Simulation summary

When cubic zincblende Al0.75Sc0.25N having O on 12.5% of its anion sites and compensating vacancies on 4.17% of its cation sites (fully relaxed Al34Sc12N42O6 supercell, one special quasi-random structure) is calculated with r²SCAN+rVV10 (remark: not checked against measurements), the lattice parameter a is 4.486 Å.

We ran LDA on B-doped wurtzite GaN with B on 4.17% of cation sites ((0001) thin film under +1% biaxial strain, one quasirandom Ga46B2N48 supercell) (remark: not checked against measurements) and found that its lattice parameter a is 3.158 Å and its cell length c is 5.075 Å.

When layered hexagonal phase of Al0.75Sc0.25N with a gadolinium cation fraction of 8.33%, constrained to stay flat (fully relaxed Al32Sc12Gd4N48 supercell, one special quasi-random structure) is calculated with r2SCAN (remark: not checked against measurements), the lattice parameter a is 3.462 Å and the cell length c is 4.373 Å.

When a rock-salt MgO supercell with 1 of its 16 Mg atoms replaced by Be ((001)-oriented film under -1% biaxial strain, monoclinic Cm phase, pseudocubic axes with a ≤ b) is calculated with LDA (remark: not checked against measurements), the lattice parameter a is 4.105 Å, the cell length b is 4.105 Å, the unit-cell dimension c is 4.172 Å, the V per formula unit is 17.58 Å³ and the maximum lattice angle deviation from 90° is 0.2 °.